DFT results

MgGa2SnN4 [I-42m]
functional: r²SCAN
unit-cell edge length a: 4.647 Å
unit-cell parameter c: 9.338 Å

SnSi₆C₇ [R3]
functional: GFN1-xTB (tight binding)
VRH shear modulus G: 125.2 GPa
VRH Young's modulus: 309.6 GPa
elastic modulus C11: 387.0 GPa
elastic modulus C12: 111.5 GPa

Rh₆PtGa [C2/m], neutral vacant gallium site (Va_Ga), 32-site supercell, all Δμ = 0 relative to the elemental phases
functional: PET-MAD-S 1.6 (machine-learned potential)
E_form: 3.13 eV

Sn₃Se₄ [C2/m], (001) surface plane, 6.2 Å slab
functional: HSE
calculated band gap: 1.60 eV

LaIr₂SnSb [Cmme], indium substitutional on tin (In_Sn), sublattice concentration 1/6
functional: r²SCAN
unit-cell edge length a: 6.249 Å
length of lattice vector b: 6.242 Å
unit-cell parameter c: 11.12 Å
mean distance between the dopant and its 4 nearest neighbours: 2.717 Å
relative change in volume per atom: -0.046 %

chalcopyrite AgAlS₂, rhodium substitutional on aluminum (Rh_Al), sublattice concentration 1/8
functional: r²SCAN
cell spin magnetic moment: 2 μB
highest spin magnetic moment among all atomic sites: 1.147 μB

B8 AlP, (10-10) surface plane, 15.5 Å slab
functional: HSE
electronic DOS in a window of about ±0.2 eV centered on the Fermi energy: 0.110 states/eV per atom

Rh3Pd [P4/mmm], (110) surface, 7.6 Å film
functional: PET-OMat-S (machine-learned potential)
surface energy per unit area: 2.17 J/m2

La2Pt3AgGe4 [P-4m2], neutral Ge vacancy (site 2 of 3), 30-atom cell
functional: r2SCAN+SOC
electronic DOS in a window of about ±0.4 eV centered on the Fermi energy: 0.465 states/eV per atom

NbMo₁₁Al₄ [I-42m], neutral niobium-on-molybdenum antisite (Nb_Mo) (site 1 of 3), supercell of 32 atoms
functional: GGA-PBEsol
electronic DOS in a window of about ±0.4 eV centered on the Fermi energy: 0.412 states/eV per atom

Ta2VSi2 [P4/mbm], (100) surface, 12.9 Å film
functional: WC
electronic DOS in a window of about ±0.2 eV centered on the Fermi energy: 0.659 states/eV per atom

W₅Mo₃ [R32], (10-10) surface plane, 10.2 Å slab
functional: HSE
remark: doubtful: it includes the strain energy of another functional's geometry
surface energy per unit area: 3.82 J/m2

Ga₃AlPN₂As [Pm]
functional: GGA-PBEsol
VRH shear modulus G: 62.01 GPa
VRH Young's modulus: 157.9 GPa
alloy formation enthalpy from the Pm parent compounds Ga₃AlP₃As and Ga₃AlN₃As: 15.57 meV/atom
Poisson's ratio (Voigt–Reuss–Hill average): 0.273
HV (empirical estimate): 9.364 GPa
isotropic aggregate VP: 6.355 km s⁻¹

InGaCl₆, two-dimensional crystal
functional: BLYP+D3
IP: 7.71 eV

Ba5Ga2Al3Sn [P-6m2], Cu substituting for Ga, 1 in 6
functional: r²SCAN
electronic DOS in a window of about ±0.4 eV centered on the Fermi energy: 0.371 states/eV per atom

U₃ReO₁₂ [Im-3m]
functional: HSE
remark: doubtful
electronic DOS in a window of about ±0.4 eV centered on the Fermi energy: 0.214 states/eV per atom
spin polarization P close to the Fermi level: 84.59 %

Pt₈In₂P [Cmmm], tin substitutional on indium (Sn_In), sublattice concentration 1/6
functional: GGA-PBEsol
electronic DOS in a window of about ±0.4 eV centered on the Fermi energy: 0.410 states/eV per atom

PbSnS₂ [C2/m], (010) surface plane, 8.2 Å slab
functional: r²SCAN
surface energy per unit area: 0.09 J/m2

IrPt [I4₁/amd]
functional: PET-MAD-S 1.6 (machine-learned potential)
atomic volume: 14.7 Å³ per atom

InCdGaF₆ [P312], neutral fluorine interstitial (Fᵢ), 27-site supercell, all Δμ = 0 relative to the elemental phases
functional: GGA-PBEsol
E_form: -1.92 eV

TiW₃O₈ [P2]
functional: OFR2
remark: doubtful: it includes the strain energy of another functional's geometry
alloy formation enthalpy from the Pbcn parent compounds WO₂ and TiO₂: 77.06 meV/atom

RhClI2, sheet
functional: HSE
EA: 4.15 eV

IrRhNiAl₃ [P3m1], neutral vacant iridium site (Va_Ir), supercell of 36 atoms
functional: r²SCAN
average outward relaxation of the first-neighbor shell around the defect: -0.028 Å
maximum change in position of a host atom: 0.097 Å

tetradymite-type Bi₂Te₂Se, oxygen substitutional on selenium (O_Se), sublattice concentration 1/7
functional: rev-vdW-DF2
substitution energy: -0.44 eV